Computed values

1. CoSi<sub>2</sub>(111) (bare, Si-Co-Si termination), surface Co atom (bonded to 7 Si, and to C of the adsorbate; 1.2 Å below the adsorbate-free surface's top heavy atom) beside intact adsorbed W(CO)6, coverage 0.91 per nm²: RPBE ΔSCF on r2SCAN+rVV10 geometries (remark: its lab check passed, but had no case like this; partly dissociated, with a bond stretched by over 18%; at best metastable, as a reacted form is lower) ΔE<sub>B</sub>(Co 2p3/2) relative to the substrate line 0.03 eV